Simulation summary

ScRu$_3$C [Pm$\bar{3}$m, No. 221] by PBEsol → mean atomic volume 13.1 Å³/atom